Calculated properties

- Mn at the Σ9 (221)[1-10] symmetric tilt grain boundary in fcc Cu, substituting for Cu 2.2 Å from the boundary plane, one solute atom per 0.77 nm²: r²SCAN (remark: this method missed its lab check) E_seg relative to a substitutional site in bulk Cu (negative if bound) 0.01 eV